Calculated properties

[r2SCAN+D3(BJ)-ATM] C18H8N4O2 in C2/m, -1% uniaxial strain along [100]: calculated direct gap E_g,dir = 1.793 eV
[TPSS] CsTlAu2I4 in I222, on the lattice of RbTlAu2I4: calculated direct gap E_g,dir = 3.117 eV
[DD-RSH-CAM] C6H8N3S5Re in P-1: calculated direct gap E_g,dir = 3.042 eV
[LAK] Cs2NaAlI6 in P-3m1: calculated direct gap E_g,dir = 2.404 eV
[PBEsol] In2Ga3P5 in Imm2, +1.6% biaxial strain in the (100) plane: calculated direct gap E_g,dir = 0.773 eV; vs experiment: Ga0.6In0.4P (alloy, F-43m): optical gap 1.85 eV (continuous film 3-3.5 nm thick on GaP(111), ion-implanted and annealed, light absorption edge extrapolation)
[LMBJ] LiAgBa2Te2F2 in P-4m2, on the lattice of LiAgPb2Te2F2: calculated direct gap E_g,dir = 2.748 eV
[HSE06+D3(BJ)] C10H10F6IN2P in C2/m: calculated direct gap E_g,dir = 4.718 eV
[evGW@r2SCAN] RbLiWO4 in P63, on the lattice of RbLiCrO4: calculated direct gap E_g,dir = 7.748 eV